Computed values

- Mg4LaCu (space group P-62m), Mg_La^0, 54-atom cell: HSE06 density of states within about 0.4 eV of the Fermi level 0.489 states/eV per atom
- Hf3ZrN4 (space group P-6m2), V_Hf^0 (site 2 of 2), 32-atom cell: BEEF-vdW density of states within about 0.4 eV of the Fermi level 0.260 states/eV per atom
- La8P3Se5 (space group R-3m), neutral Se vacancy (site 2 of 3), 32-atom cell: r²SCAN density of states within about 0.4 eV of the Fermi level 0.478 states/eV per atom
- Co2NiAl (space group R3m), Zn substituting for Al (next to 6 Al and 6 Co), 25% Zn: PBEsol density of states within about 0.4 eV of the Fermi level 1.021 states/eV per atom, spin polarisation near the Fermi level -45.80 %, net spin moment of the cell 12.78 μB, largest spin moment on one atom 1.719 μB
- Hf3C (space group P6322): HSE06 density of states within about 0.4 eV of the Fermi level 0.606 states/eV per atom
- IrRh6Zn (space group P4/mmm), neutral Ir-on-Zn antisite, 32-atom cell: r²SCAN density of states within about 0.4 eV of the Fermi level 1.022 states/eV per atom
- Fe2Al3Si (space group Fd-3m), As_Al, 1 in 12: HSE06 density of states within about 0.4 eV of the Fermi level 0.245 states/eV per atom
- HfRhCoIn (space group I-4m2), Fe_Rh, 1 in 8: PBEsol (remark: doubtful) density of states within about 0.4 eV of the Fermi level 0.559 states/eV per atom, spin polarisation near the Fermi level 3.07 %, net spin moment of the cell 0.541 μB, largest spin moment on one atom 0.982 μB